{"formula": "BaTiAs2", "sg": "P6_3/mmc, #194", "xc": "SevenNet-0 (machine-learned potential)", "remark": "without LO-TO splitting", "highest zone-center phonon frequency [cm⁻¹]": 224}